BeAg2GeO4 in I-4 by r2SCAN -> E_f -1.5 eV atom⁻¹
MnRu2Co3 in C2/m by HISS -> average DOS within approximately ±0.2 eV of the Fermi level 0.331 states/eV per atom, spin polarization ratio near the Fermi energy -0.79 %, largest atomic spin magnetic moment 3.770 μ_B
LaPdCuZn in R3m by HSE06 -> elastic stiffness constant C13 46.62 GPa, elastic stiffness constant C33 106.5 GPa, elastic stiffness constant C44 22.26 GPa, polycrystalline Poisson's ratio ν (Hill average) 0.327, longitudinal sound velocity vl (polycrystalline) 3.824 km/s, transverse sound velocity vt of the polycrystalline aggregate 1.938 km/s
Sn2In2Te5 in P-3m1 by LAK (remark: doubtful: it includes the strain energy of another functional's geometry) -> E_f -0.2 eV atom⁻¹